{"compound": "Pt2Sc2O7 (platinum scandium oxide)", "space_group": "Fd-3m, No. 227", "method": "DFT (r2SCAN)", "net spin moment [μ_B/atom]": 0.00}
{"compound": "C14 Laves phase MgZn2", "system": "(11-22) facet", "method": "DFT (r2SCAN)", "E_vac − EF [eV]": 4.10}
{"compound": "GdGaO3", "space_group": "Pnma", "method": "PBE0", "calculated lowest direct bandgap [eV]": 6.45, "mass per unit volume [g/cm³]": 8.14, "E_compound − E_competing phases [meV atom⁻¹]": 39}
{"compound": "vanadium(III) oxide", "space_group": "C2/c, No. 15", "method": "r2SCAN+U", "remark": "the magnetic order is undecided", "net spin moment [μ_B/atom]": 0.00}
{"compound": "Ir2HfSi", "space_group": "Pnma", "method": "DFT (r2SCAN)", "atomic volume [Å³/atom]": 15.3}
{"compound": "ZrMoO5 (zirconium molybdenum oxide)", "space_group": "C2/c, No. 15", "method": "hybrid DFT (HSE06)", "low-frequency dielectric constant": 28.1}
{"compound": "La5CS4", "space_group": "I4/m, No. 87", "system": "(001) facet", "method": "RPBE", "RPBE ΔE_ads(*N) [eV]": -1.51}
{"compound": "KZn4SbO7", "space_group": "P63mc", "method": "DFT (r2SCAN)", "compression modulus [GPa]": 148}
{"compound": "Hf-Zn-Al compound HfZnAl2", "space_group": "P4/mmm, No. 123", "system": "(212) facet", "method": "DFT (r2SCAN)", "E_vac − EF [eV]": 4.20}
{"compound": "Mg-Ag-Ga compound Mg2Ag5Ga3", "space_group": "P4/mmm, No. 123", "system": "(111) facet", "method": "DFT (r2SCAN)", "surface formation energy [J m⁻²]": 0.67}
{"compound": "Mn-Ru compound Mn3Ru13", "space_group": "Amm2, No. 38", "method": "DFT (r2SCAN)", "atomic volume [Å³/atom]": 13.6}
{"compound": "Mg-Pd-Ga compound Mg4PdGa", "space_group": "I422, No. 97", "system": "(211) facet", "method": "DFT (r2SCAN)", "surface formation energy [J m⁻²]": 0.91}